Computed values

monoclinic HfO2 (P21/c), S on O's site, charge +4, on the O site with 3 Hf at 2.04 to 2.14 Å by r2SCAN (remark: metastable, as the same atoms form a lower defect) → net Bader charge of one oxygen atom located 2.7 Å from the centre of the defect -1.30 e, net Bader charge of one hafnium atom located 2.7 Å from the centre of the defect 2.60 e, mean QTAIM charge q(O) of 2 atoms 2.8 Å from the centre of the defect -1.35 e, net Bader charge of one oxygen atom located 2.9 Å from the centre of the defect -1.31 e, net Bader charge of one oxygen atom located 3.1 Å from the centre of the defect -1.33 e, net Bader charge of one hafnium atom located 3.1 Å from the centre of the defect 2.62 e